{"compound": "H2PbCr2As2O10", "space_group": "C2/m", "method": "LDA", "me* [mₑ]": 0.87}
{"compound": "MgCdTe2", "space_group": "P3m1", "method": "HSE06@PBE", "calculated VBM–CBM gap [eV]": 2.11}
{"compound": "AlInGa6N8", "space_group": "P-42m", "system": "(001) plane strained biaxially by +1%", "method": "PET-OMAD-S (machine-learned potential)", "strain-induced change in total energy [meV/atom]": 1.644, "average of the two in-plane principal stresses (tension taken as positive) [GPa]": 2.181}
{"compound": "Ga3BAs4", "space_group": "R3m", "method": "PET-OMAD-S (machine-learned potential)", "volume [Å³ per atom]": 20.3}
{"compound": "ReWSe4", "space_group": "P-6m2", "method": "PBE+D3(BJ)", "lattice constant a [Å]": 3.278, "lattice constant c [Å]": 12.67, "calculated density [g/cm³]": 9.666, "mean nearest-neighbour distance [Å]": 2.530}
{"compound": "AuIn2Cl3", "space_group": "P-3m1", "system": "under 1.5 GPa", "method": "r2SCAN+rVV10+SOC", "volume [Å³ per atom]": 25.9}
{"compound": "ScAlBN3", "space_group": "P3m1", "system": "on the lattice of GaAlBN3", "method": "r2SCAN0", "calculated VBM–CBM gap [eV]": 5.18}
{"compound": "Al2GaInN4", "space_group": "Pm", "system": "(001) plane strained biaxially by +2%", "method": "HSE06@PBE", "calculated Eg^dir [eV]": 2.622}
{"compound": "HfZr2TiSe8", "space_group": "P2/m", "system": "+1% biaxial strain in the (100) plane, other dimensions held", "method": "r2SCAN+D3(BJ)", "strain-induced change in total energy [meV/atom]": 2.048, "average of the two in-plane principal stresses (tension taken as positive) [GPa]": 1.422}
{"compound": "PTaBr8", "space_group": "P2/m", "method": "PET-OMat-S+D3(BJ) (machine-learned potential)", "remark": "without LO-TO splitting", "highest phonon wavenumber at q = 0 (without LO–TO splitting) [cm^-1]": 258}
{"compound": "corundum-type In2O3", "space_group": "R-3c", "method": "PBE", "relative total energy (Pbcn phase taken as zero) [meV/atom]": -20.31}
{"compound": "VZr6Te2", "space_group": "P-62m", "method": "PBEsol", "DOS within ~0.2 eV of EF [states/eV per atom]": 0.865}